| Formula | Symmetry | Case | Functional | Remark | Result |
|---|---|---|---|---|---|
| Fe6Ga2B | P-62m, no. 189 | - | r²SCAN | - | density 7.73 g/cm³; energy above competing phases 21 meV/atom; cohesive energy 4.57 eV/atom; states at Fermi level 0.64 per eV per atom |
| NaMnCl4 | C2/c, no. 15 | (1 0 -1) facet | r2SCAN+rVV10 | - | ionization potential 7.8 eV |
| Re2N | P63/mmc, no. 194 | gap: HSE06, wavelength: 365, period: 100, width: 30, height: 110 | Meep, on r2SCAN | - | wire-grid extinction ratio at 365 nm 36.7 dB; wire-grid transmittance at 365 nm 69 % |
| Nb12GaSn3 | Pmmm | - | r²SCAN | - | net moment 0.0 μB per atom |
| LaMn2Ni3 | P6/mmm, no. 191 | (21-31) facet | r²SCAN | - | surface energy 1.6 J/m² |
| NaGaW2O8 | P2/c | - | HSE06 | - | calculated band gap 4.7 eV |
| K2Ag2In | Immm, no. 71 | - | r²SCAN | - | width of the clear window above the lowest plasmon 0.00 eV; width of the hyperbolic range of photon energy 0.53 eV; chroma C* 4; lightness L* 83; redness a* -4; yellowness b* -2 |
| BaCuScTe3 | Cmcm | - | HSE06 | - | lattice thermal conductivity in its best direction at 300 K by the Boltzmann equation in HSE06 2.46 W/(m K) |
| CaNi2Cu3 | P6/mmm, no. 191 | - | r²SCAN | - | width of the hyperbolic range of photon energy 0.00 eV; chroma C* 8; lightness L* 77; redness a* 6; yellowness b* -6; least plasma energy over polarisations 4.51 eV |
| MgPt5Be4 | P4/mmm, no. 123 | - | r²SCAN | - | spin polarisation of the current, negative for the minority spin 0.00 %; lowest plasma frequency of any direction 6.23 eV; highest plasma frequency of any direction 6.42 eV; resistivity times mean free path 15.5 10⁻¹⁶ Ω m²; resistivity times mean free path, along the best axis 15.4 10⁻¹⁶ Ω m²; resistivity times mean free path, along the worst axis 15.5 10⁻¹⁶ Ω m² |
| B2 LaMg | Pm-3m | - | r²SCAN | - | net moment 0.0 μB per atom |
| RbSbS3 | P21, no. 4 | - | r2SCAN+rVV10 | - | volume 29 Å³ per atom |
| Co2Mn3O8 | Pmn21 | - | Boltzmann equation in r2SCAN+U | without scattering by spins | ratio of the best direction's lattice thermal conductivity to the worst's at 300 K by the Boltzmann equation in r2SCAN+U 2.19; lattice thermal conductivity in its worst direction at 300 K by the Boltzmann equation in r2SCAN+U 10.42 W/(m K); mean lattice thermal conductivity in r2SCAN+U at 300 K 18.45 W/(m K) |
| In3AlSb4 | P-43m, no. 215 | - | r2SCAN+rVV10 | - | volume 33 Å³ per atom |
| Ti4Al3 | P6/mmm, no. 191 | (20-21) facet | r²SCAN | - | surface energy 2.0 J/m² |
| Cu2MgGeTe4 | I-42m, no. 121 | - | r2SCAN with independent particles and HSE06's gap, where absorption reaches 1 per μm | by direct transitions alone, 0.10 eV above the indirect gap | photon energy at which absorption reaches 1 per μm 0.97 eV |